Task: estimate the r2SCAN result for a free-standing 0.77 nm diameter [001] nanowire of diplatinum silicide (I4/mmm) (18 atoms per unit cell, composition Pt12Si6).
Answer: share of the bulk's bonds lost in the ideal cut (bonds of up to 2.97 Å) 36 % and share of undercoordinated atoms in the ideal cut 83 %